LAK + Boltzmann transport with a constant mean free path run on LuNiB4 (Pbam), geometry optimized at the r²SCAN level, axis convention c < a < b (remark: not checked against measurements) finished: transverse orbital magnetoresistance Δρ/ρ at Bλ = 100 T nm (averaged over three axes) = 2.2 %, transverse orbital magnetoresistance Δρ/ρ at Bλ = 1000 T nm (averaged over three axes) = 54 %, orbital LMR at B × MFP = 100 T nm (mean of three axes) = 1.3 %, orbital LMR at B × MFP = 1000 T nm (mean of three axes) = 22 %
HSE06 (partly with r2SCAN force constants) + T-matrix and Boltzmann transport run on sapphire (aluminium oxide), substitutional Cu impurity at the Al site (CuAl), neutral defect with 2 unpaired electrons, concentration 1 × 10²⁰ cm⁻³, directionally averaged (remark: the same calculation in r2SCAN missed its lab check; leaves out scattering by the defect's spin or reorientation) finished: phonon thermal conductivity k_ph at 300 K for a Casimir length of 20 nm = 11.8 W m⁻¹ K⁻¹, phonon thermal conductivity k_ph at 300 K for a Casimir length of 100 nm = 19.2 W m⁻¹ K⁻¹, phonon thermal conductivity k_ph at 300 K for a Casimir length of 1000 nm = 28.1 W m⁻¹ K⁻¹